DFT results

crystal; system; functional; remark; Fermi energy relative to the Si VBM at which charge states +4 and +3 are equally stable [eV]
O vacancy with added 2 H near the interface of SiO2 on Si(001) (model 3); 5.6 Å from interface 1 on the amorphous SiO2 side; HISS; "one site in one model; a metastable level in HSE06; the passivant doesn't stay bonded at the defect; includes a wider rearrangement of the stack; its rebonding leaves an atom further out short of a bond; the defect moves or rebonds away from this site; the same calculation in HSE06 missed its lab check"; 0.70